Calculated properties

With HSE06 on r2SCAN geometries, we obtain for a Zn atom (bonded to 3 O at 1.84 to 1.94 Å) in amorphous InGaZnO4 cooled from the melt at 270 K/ps (quenched sample no. 2, free of defects) (remark: such values missed their lab check; a learned potential made the glass) a ⁶⁷Zn C_Q of 48.3 MHz.
Calculations on the fluorine-germanium pair (F(O)–Ge(Si)) in alpha-quartz silica (charge -1, atom: Si with 3 O at 1.65 to 1.70 Å, 1 F at 1.69 Å and 1 Ge at 2.50 Å, 1.3 Å from the defect) with HSE06 ΔSCF on r2SCAN geometries (remark: such values missed their lab check; the frozen core may make Si's shifts 10 to 20% too large) yield a Si 2p core-level binding energy shift from the defect-free crystal of -1.31 eV.